Computed values

Crystal  System  Theory  Energy of mixing from Bi2Sb2Se3Te3 and Bi2Sb2S3Te3 as such sheets [meV/atom]
Bi₂Sb₂SeS₂Te₃  sheet  RPBE+D3  -1.934